Calculated properties

Within RPBE//rev-vdW-DF2, the reaction Al(CH3)(Cp)* → Al(CH3)* + (Cp)* on Al-terminated Ni2Al3(10-11) is found to have an activation barrier relative to the adsorbed reactant of 0.18 eV.
decomposition of AlH(N(CH3)2)* into Al(N(CH3)2)* and H* on the Al termination of NiAl(100) was studied in optB88-vdW//rev-vdW-DF2 (remark: the same calculation in rev-vdW-DF2 missed its lab check), where its activation barrier relative to the adsorbed reactant equals 0.33 eV.
Within RPBE//rev-vdW-DF2, the surface reaction CH3OH* → CH3* + OH* on the (111) facet of Rh precovered with 1.3 acac nm⁻² (1.57 nm² cell, acac: acetylacetonate) is found to have an activation barrier relative to the adsorbed reactant of 2.09 eV, a reverse Ea relative to isolated adsorbed products of 1.84 eV and an ETS relative to the gas-phase reactant of 2.02 eV.
Within RPBE//rev-vdW-DF2, the reaction Ru(dmbd)(CO)3* → Ru(CH3C(CH2)C(CH2)CH2)(CO)3* + H* on Ru(10-15) precovered with 5.9 NH per nm² (1.69 nm² cell, dmbd: 2,3-dimethylbutadiene) (remark: the layer rearranges into a higher form than its reference, and a lower one may exist; an adsorbed state may be short-lived; the barrier may be far too high, as the path may not begin at the reactant's lowest pose; the search may have missed a lower arrangement of the layer; further bonds break past the saddle) is found to have an activation barrier relative to the adsorbed reactant of 0.53 eV.
Within r2SCAN+rVV10//rev-vdW-DF2, the elementary step cyclo[CCCH2CH2CH(O)CCH2CH]* → cyclo[CCCH2CH2CH(O)CCHCH]* + H* on the Ir(100) surface (remark: the same calculation in rev-vdW-DF2 missed its lab check) is found to have an activation barrier relative to the adsorbed reactant of 0.60 eV.
the reaction MoH2(EtCp)2* → MoH2(cyclo[C(CH2CH2)CHCHCHCH])(EtCp)* + H* on Mo(110) precovered with 9.1 NH per nm² (1.75 nm² of surface per periodic cell) was studied in RPBE//rev-vdW-DF2 (remark: the layer rearranges into a higher form than its reference, and a lower one may exist; an adsorbate's ring lies on the surface, and has nearly left its metal; the layer has a lower arrangement that the search missed; the program warned about an electronic state; the reactant is unbound in this method, so this means little), where its activation barrier relative to the adsorbed reactant equals 1.56 eV.
Within r2SCAN+rVV10//rev-vdW-DF2, the SiH3Cl* → SiH3* + Cl* elementary reaction on Si-terminated PtSi ((011) facet, axes b < a < c) with an F precoverage of 5.1 per nm² (1.58 nm² of surface per periodic cell) (remark: the same calculation in rev-vdW-DF2 missed its lab check on clean surfaces' barriers) is found to have an activation barrier relative to the adsorbed reactant of 1.46 eV, an ETS relative to the gas-phase reactant of 1.05 eV and an ETS(covered) − ETS(clean), both relative to the gas phase of 0.97 eV.
CHCCHCO(ads) → CHCCH(ads) + CO(ads) on mixed-terminated (Al/Ru) RuAl(110) was studied in r2SCAN+rVV10//rev-vdW-DF2 (remark: the same calculation in rev-vdW-DF2 missed its lab check; the slab's lower magnetic state isn't used), where its activation barrier relative to the adsorbed reactant equals 0.75 eV and its ETS relative to the gas-phase reactant equals -4.03 eV.
the reaction SiClOCH3* → SiOCH3* + Cl* on Si-terminated ZrSi2(021) (axes c < a < b) was studied in optB88-vdW//rev-vdW-DF2 (remark: the same calculation in rev-vdW-DF2 missed its lab check), where its activation barrier relative to the adsorbed reactant equals 0.47 eV.
Within RPBE//rev-vdW-DF2, bond scission in Mo(NH3)P(PF3)2* to give MoP(PF3)2* and NH3* on a β-Mo2N(001) slab terminated by Mo and N atoms is found to have an activation barrier relative to the adsorbed reactant of 1.12 eV.
the elementary step cyclo[CH(SiI)CHCHCHCH]* → cyclo[CH(Si)CHCHCHCH]* + I* on Si-terminated C49 TiSi2(021), axes a < c < b was studied in rev-vdW-DF2 (remark: this method missed its lab check; the barrier may be too low, as DFT didn't follow the whole path), where its activation barrier relative to the adsorbed reactant equals 0.34 eV.
the surface step SiH3CH3* → SiH2CH3* + H* on the Ni termination of δ-Ni2Si(100) (cell axes b < a < c) covered beforehand with 7.6 CH3 per nm² (1.05 nm² of surface per periodic cell) was studied in optB88-vdW//rev-vdW-DF2 (remark: the same calculation in rev-vdW-DF2 missed its lab check on clean surfaces' barriers; the layer rearranges into a higher form than its reference, and a lower one may exist; the search may have missed a lower arrangement of the layer; getting through the layer probably has a higher barrier), where its activation barrier relative to the adsorbed reactant equals 0.68 eV and its ETS relative to the gas-phase reactant equals 0.35 eV.
SiH3CH3_ad → CH3_ad + SiH3_ad on Ta-precovered TaSi2(10-12) (Si-term., 17.7 Ta_ad/nm²) (1.53 nm² of surface per periodic cell) was studied in rev-vdW-DF2 (remark: this method missed its lab check on clean surfaces' barriers; it may split as it lands; the layer has a lower arrangement that the search missed; the barrier may be too high, as the path starts above the reactants' lowest state), where its activation barrier relative to the adsorbed reactant equals 0.77 eV.
Within optB88-vdW//rev-vdW-DF2, the reaction AlH(CH3)2* → Al(CH3)2* + H* on Al-terminated θ-CuAl2(001) precovered with 1.1 iPr-amd per nm² (1.83 nm² cell, iPr-amd: N,N'-diisopropylacetamidinate) (remark: the same calculation in rev-vdW-DF2 missed its lab check on clean surfaces' barriers) is found to have an activation barrier relative to the adsorbed reactant of 0.47 eV, a reverse Ea relative to isolated adsorbed products of 0.10 eV and an ETS relative to the gas-phase reactant of -1.17 eV.
Within RPBE//rev-vdW-DF2, isomerization of cyclic CCCCCHCH(ads) to CCCHCHCC(ads) over Si/Ti-terminated Ti5Si3 (0001) (remark: the program warned about an electronic state) is found to have an activation barrier relative to the adsorbed reactant of 1.00 eV.
the reaction Co(CH2CHCH2)(CO)3* → Co(CH2CHCH2)(CO)2* + CO* on Si-terminated CoSi2(111) whose surface already holds 2.7 N(CH3)2 per nm² (1.49 nm² of surface per periodic cell) was studied in RPBE//rev-vdW-DF2 (remark: the path may rise further; only an estimate, as no saddle converged; the reactant is unbound in this method, so this means little), where its activation barrier relative to the adsorbed reactant equals 1.00 eV.